First-principles data

amorphous 10:1:1 indium-gallium-zinc oxide, In atom (bonded to 5 O; 3.48 Å from the defect) at an O vacancy holding one H (charge -1; as H on metal; the missing O was bonded to 3 In and 1 Zn; nearest metals In at 2.1 Å, In at 2.1 Å, Zn at 2.2 Å, In at 2.6 Å and Zn at 3.7 Å)
functional: HSE06 on r2SCAN geometries
remark: such values missed their lab check, which had only other elements; a learned potential made the glass; it may ionize in a larger cell; metals trap two of the electrons, and in HSE06 such forms are almost never as stable as charge +1
quadrupole coupling C_Q of ¹¹⁵In: -176 MHz

amorphous In-Ga oxide (In:Ga = 2:1), In atom (bonded to 6 O at 2.13 to 2.32 Å), defect-free, quenched sample 7
functional: r²SCAN
remark: such values missed their lab check, which had only other elements; a learned potential made the glass
quadrupole coupling C_Q of ¹¹⁵In: -187 MHz
field-gradient asymmetry η: 0.37